In4Se3S (space group C2/m) by MACE-MPA-0+D3(BJ) (machine-learned potential) (remark: without LO-TO splitting) -> top zone-centre optical mode 268 cm⁻¹
LuZrAu4 (space group C2/m) by PBE (remark: without LO-TO splitting) -> top zone-centre optical mode 176 cm⁻¹
BaFe₂PAs (space group I4mm) by PET-OMat-S (machine-learned potential) (remark: without LO-TO splitting) -> top zone-centre optical mode 398 cm⁻¹
SnGeS₂Se₂ (space group Pm) by PBE+D3(BJ) (remark: without LO-TO splitting) -> top zone-centre optical mode 330 cm⁻¹
LaNO₄ (space group I4₁/amd) by PBE (remark: without LO-TO splitting) -> top zone-centre optical mode 840 cm⁻¹
ordered Ga₀.₄Al₀.₆As (space group R3m) by PET-MAD-S 1.6+D3(BJ) (machine-learned potential) (remark: without LO-TO splitting) -> top zone-centre optical mode 392 cm⁻¹
GaNbSi₂ (space group P2₁) by MACE-MPA-0 (machine-learned potential) (remark: without LO-TO splitting) -> top zone-centre optical mode 307 cm⁻¹
WMoS₂Te₂ (space group Cm) by PET-OMAD-S+D3(BJ) (machine-learned potential) (remark: without LO-TO splitting) -> top zone-centre optical mode 403 cm⁻¹
AgCu (space group R-3m) by PET-OMAD-S (machine-learned potential) (remark: without LO-TO splitting) -> top zone-centre optical mode 221 cm⁻¹
HfZrN (space group Cmmm) by SevenNet-0 (machine-learned potential) (remark: without LO-TO splitting) -> top zone-centre optical mode 477 cm⁻¹
CsFe2SiAs (space group I4mm) by MACE-MPA-0 (machine-learned potential) (remark: without LO-TO splitting) -> top zone-centre optical mode 333 cm⁻¹
Sn2ZnO3 (space group P21/m) by PBE+D3(BJ) (remark: without LO-TO splitting) -> top zone-centre optical mode 539 cm⁻¹
BaCuCoAs₂ (space group I-4m2) by PET-OMat-S (machine-learned potential) (remark: without LO-TO splitting) -> top zone-centre optical mode 227 cm⁻¹
ordered GaTe₀.₅Se₀.₅ (space group R-3m) by PET-OMat-S (machine-learned potential) (remark: without LO-TO splitting) -> top zone-centre optical mode 149 cm⁻¹
Li₄BaP₂ (space group I4₁/amd) by PET-MAD-S 1.6 (machine-learned potential) (remark: without LO-TO splitting) -> top zone-centre optical mode 570 cm⁻¹
Ga₂AlPSb₂ (space group P3m1) by PBEsol (remark: without LO-TO splitting) -> top zone-centre optical mode 343 cm⁻¹